DFT results

Task: estimate the DFT (PBEsol) result for the (100) surface of LaScSb in I4/mmm (4.5 Å film).
Answer: work function 3.11 eV

Q: What does PBE+D3(BJ) give for a two-dimensional crystal of ordered W0.5Mo0.5VO5 in No. 81 (2 layers)?
A: The E_vac − E_CBM is 5.67 eV.